Simulation summary

When a surface Mo atom (bonded to 2 O, H and 10 Mo, and to C of the adsorbate; 1.1 Å below the adsorbate-free surface's top heavy atom) beside intact adsorbed MgCp2 on Mo(110) with half a monolayer of O adsorbed at three-fold hollows in a (2×1) pattern (surface coverage 0.89 nm⁻²) is calculated with r²SCAN on r²SCAN+rVV10 geometries (remark: partly dissociated, with a bond stretched by over 18%), the Bader charge of Mo (ground state) is 0.69 e and the Bader charge of Mo (with the core hole, counting its charge) is 0.23 e.